Calculated properties

With r²SCAN-D4/SMD//B3LYP-D4 with 12 explicit outer waters, we obtain for the aqueous half-reaction [TeOF4(OH)]⁻ + 2 H⁺ + 2 e⁻ ⇌ [TeF4(OH)]⁻ + H2O (remark: the method's mean absolute error on like measurements is 0.30 V) a standard-state reduction potential referenced to SHE of 1.15 V.